DFT results

compound	theory	result
zb-GaN layer (thickness d = 10 µm, doping N = 7 × 10¹⁵ cm⁻³)	VASP (mBJ)	electron drift velocity at breakdown 0.965 10⁷ cm/s; ionization threshold energy of holes 4.04 eV
1e15 cm⁻³ doped GaAs of thickness 0.5 µm	PBE phonon scattering with HSE06-matched bands in an energy-diffusion equation	electron drift velocity at breakdown 0.513 10⁷ cm/s